Task: estimate the ωB97X-D3(BJ) result for the gas-phase oxidative addition RhCp + Cl2 → RhCpCl2.
Answer: Hirshfeld charge of Rh in the first reactant 0.23 e, r_Cl–Cl (reacting bond, reactant 2) 1.98 Å, Mayer bond order of the reactive chlorine–chlorine bond in reactant 2 1.10 and net atomic charge of the reacting Cl in reactant 2 by Hirshfeld partitioning 0 e